Calculated properties

## ZrTaW2Si8 (C222)
DFT (r2SCAN) results
density of states within about 0.4 eV of the Fermi energy: 0.287 states/eV per atom

## epsilon-GaTe, 2D form, N = 3 layers
hybrid DFT (HSE06) results
electron affinity (EA): 3.82 eV